Simulation summary

formula, symmetry, case, theory, result
Ti₅GeSb₃, P6₃/mcm, -, GGA-PBEsol, mass per unit volume 7.16 g/cm^3; energy relative to competing phases -19 meV per atom; density of states at the Fermi level 0.60 per eV per atom
Ba2HgTe2, P4/nmm, -, r2SCAN+rVV10, net magnetic moment μ 0.00 μB/atom
ZnBeTe2, I-42d, carriers: holes, "PBEsol, with HSE06's band energies", "mobility of holes along the most favourable axis, computed using full matrix elements 220 cm²/Vs; μp in the basal plane of a uniaxial (tetragonal, trigonal or hexagonal) crystal 220 cm²/Vs; μp ∥ c (uniaxial crystal) 220 cm²/Vs; hole weighted mobility μw (mobility × DOS mass^(3/2)) 120 cm²/Vs; momentum relaxation time τm for holes 54 fs; magnitude of the Seebeck coefficient at a hole concentration of 10¹⁸ cm⁻³ in that model 410 μV/K"
SiTeSe, P2₁/c, -, r2SCAN+D4, net magnetic moment μ 0.00 μB/atom